DFT results

According to LAK on r2SCAN geometries, a hydroxyl's H at interstitial H (charge -1; with two electrons trapped on metals) in a-InGaZnO (In:Ga:Zn = 5:1:3) (remark: such values missed their lab check, which had only other elements; a learned potential made the glass; most sites may ionize in a larger cell; some sites aren't minima in HSE06; most sites include a lasting rearrangement of the glass; most sites are probably less stable than at charge +1) has a ²H quadrupole coupling e²qQ/h (C_Q), average magnitude over 26 sites of 0.208 MHz, a ²H C_Q magnitude (min. of 26 sites) of 0.052 MHz, a magnitude of the ²H NQCC C_Q, highest of 26 sites of 0.300 MHz, a SD (1σ) of abs(C_Q) for ²H over 26 sites of 0.063 MHz, a site-averaged ²H NMR quadrupolar coupling magnitude C_Q (10 sites whose oxygen is bonded to 2 indium and 1 zinc neighbours) of 0.210 MHz and a mean magnitude of the nuclear quadrupole coupling constant C_Q of ²H over the 4 sites whose O is bonded to 3 In of 0.226 MHz.